## aluminum (space group Fm-3m, no. 225), Mo randomly substituted for Al, defect-to-lattice-site ratio 5.8:100
GGA-PBEsol results
typical spacing from one molybdenum atom to the closest other molybdenum atom: 3.55 Å
typical d_NN(Mo→Al): 2.70 Å
typical spacing from one aluminum atom to the closest other aluminum atom: 2.77 Å